We ran DFT (LDA) on a (001) slab of alpha-lead dichloride (14.9 Å film) and found that its ionization potential is 6.99 eV. We ran HLE17 on the (001) surface of TlAt [Fm-3m] (14.0 Å film) and found that its ionization potential is 6.32 eV. When a sheet of SnTiZrS6 [No. 146] (1 layer) is calculated with TASK, the ionization potential is 7.00 eV. We ran DFT-r2SCAN on a (110) slab of Sr2OTe [No. 63] (4.1 Å film) and found that its ionization potential is 4.00 eV. When a (110) slab of InTl4Br5 [No. 87] (14.6 Å film) is calculated with SCAN+rVV10, the ionization potential is 5.33 eV. When the (110) surface of MgSbSe2Br [C2/m] (11.3 Å film) is calculated with HISS+SOC, the ionization potential is 6.43 eV. When a (100) slab of NiCs2Po2 [No. 71] (7.9 Å film) is calculated with HISS, the ionization potential is 2.49 eV. When a (110) slab of Bi2MnMgS4Br2 [No. 12] (11.1 Å film) is calculated with DFT-PBEsol (remark: not the ground state), the ionization potential is 4.87 eV. We ran DFT-HSE06 on a (110) slab of vanadium(IV) oxide [No. 63] (9.3 Å film) and found that its ionization potential is 5.24 eV. When a (001) film of SnSr2 (about 10 Å thick) is calculated with DFT-HSE06, the ionization potential is 2.65 eV. When a (100) slab of B5As3Sb2 [No. 5] (7.8 Å film) is calculated with HISS, the ionization potential is 5.76 eV. When the (001) surface of LiInSi2O6 [C2/c] (7.6 Å film) is calculated with r²SCAN+D4, the ionization potential is 6.25 eV. When a (11-20) slab of In4PAsSb2 [No. 156] (11.0 Å film) is calculated with optB88-vdW, the ionization potential is 4.95 eV. When a (100) slab of Cu2SrSiS4 [No. 121] (6.1 Å film) is calculated with DFT (LDA), the ionization potential is 4.98 eV. When a sheet of MoWTe4 [No. 35] (2 layers) is calculated with DFT-HSE06, the ionization potential is 5.09 eV. When a sheet of Sn2PtS5Se [Cm] (2 layers) is calculated with DFT-PBEsol (remark: doubtful), the ionization potential is 6.01 eV.